First-principles data

Task: estimate the ωB97M-V/SMD//B3LYP-D4 result for cleavage of the Ti–N bond in TiF3-NHTi(OH)3 by HO2⁻ in aqueous solution, the O-O bond of the attacking HO2⁻ staying whole, TiF3-NHTi(OH)3 modelling oxidized Ti nitride surfaces (3 additional explicit waters, etchant concentration 1 mol/L, via initial coordination of the entering group to the metal) (remark: this method missed its lab check; includes the metal's uptake of water; the metal may hold too few waters; forms with a further bridge, which can be much lower, were left out).
Answer: Gibbs energy of the third intermediate relative to the separated reactants (with the bond whole and a new group other than water on the metal, 25 °C) -167.7 kJ/mol, Gibbs energy of the fourth transition state relative to the separated reactants (Ti-N breaks, 25 °C) -142.7 kJ/mol and Gibbs energy of the product complex relative to the separated reactants (25 °C) -219.7 kJ/mol

Task: estimate the ωB97M-V/SMD//B3LYP-D4 result for aqueous cleavage of the Hf-O bond in Hf(OH)3-OTi(OH)3 (cluster model of doped or mixed HfO2) by H2O2 with its O-O bond intact (3 additional explicit waters, etchant concentration 1 mol/L, via initial coordination of the entering group to the metal) (remark: this method missed its lab check; includes the metal's uptake of water; the metal may hold too few waters; forms with a further bridge, which can be much lower, were left out).
Answer: Gibbs energy of the third intermediate relative to the separated reactants (with the bond whole and a new group other than water on the metal, 25 °C) -43.6 kJ/mol, Gibbs energy of the fourth transition state relative to the separated reactants (Hf-O breaks, 25 °C) -5.9 kJ/mol and Gibbs energy of the product complex relative to the separated reactants (25 °C) -32.8 kJ/mol

Q: What does PBE0-D3(BJ)/SMD//B3LYP-D4 give for the aqueous cleavage of the Si-O bond of SiF3-OZr(OH)3 (a cluster model of a silicate of Zr) by OH⁻ (3 further explicit waters, etchant at 1 mol/L, associative path) (remark: this method missed its lab check; includes the metal's uptake of water; the metal may hold too few waters; forms with a further bridge, which can be much lower, were left out)?
A: The Gibbs energy of the third intermediate relative to the separated reactants (adduct, 25 °C) is -62.7 kJ/mol, the Gibbs energy of the fourth transition state relative to the separated reactants (Si-O breaks, 25 °C) is -30.5 kJ/mol and the Gibbs energy of the product complex relative to the separated reactants (25 °C) is -65.2 kJ/mol.

Q: What does LC-ωPBE-D3(BJ)/SMD//B3LYP-D4 give for Si-N bond breaking in silicon nitride (modeled by the cluster Si(NH2)2(OH)-N(SiH3)2) by an aqueous F⁻/NH4⁺ etchant (explicit solvation by 3 extra waters, 1 molar etchant in preassociated form, associative channel) (remark: this method missed its lab check)?
A: The Gibbs energy of the third intermediate relative to the separated reactants (adduct, 25 °C) is -26.4 kJ/mol, the Gibbs energy of the fourth transition state relative to the separated reactants (2 H transfers, 25 °C) is 43.5 kJ/mol, the Gibbs energy of the fourth intermediate relative to the separated reactants (adduct, 25 °C) is 35.5 kJ/mol, the Gibbs energy of the fifth transition state relative to the separated reactants (Si-N breaks, 25 °C) is 40.1 kJ/mol and the Gibbs energy of the product complex relative to the separated reactants (25 °C) is -31.1 kJ/mol.

Q: What does r²SCAN-D4/SMD//B3LYP-D4 give for aqueous hydrolysis of the silicon–nitrogen bond by H2O in silicon nitride modeled as the SiF3-NHSiH3 cluster (2 additional explicit water molecules, pure water, associative mechanism) (remark: this method missed its lab check)?
A: The Gibbs energy of the third intermediate relative to the separated reactants (adduct, 25 °C) is 5.4 kJ/mol, the Gibbs energy of the fourth transition state relative to the separated reactants (H transfer, 25 °C) is 7.5 kJ/mol, the Gibbs energy of the fourth intermediate relative to the separated reactants (adduct, 25 °C) is -25.6 kJ/mol and the Gibbs energy of the product complex relative to the separated reactants (25 °C) is -53.5 kJ/mol.

Q: What does r²SCAN-D4/SMD//B3LYP-D4 give for the wet-etch reaction in which aqueous F⁻ breaks the Si-Si bond of silicon modeled as a Si(SiH3)F2-SiH3 cluster (associative attack at 1 molar etchant, with 6 more water molecules included explicitly) (remark: this method missed its lab check)?
A: The Gibbs energy of the third intermediate relative to the separated reactants (with the bond broken and a new group on the center, 25 °C) is 18.1 kJ/mol, the Gibbs energy of the fourth transition state relative to the separated reactants (2 H transfers, 25 °C) is 10.1 kJ/mol and the Gibbs energy of the product complex relative to the separated reactants (25 °C) is -127.0 kJ/mol.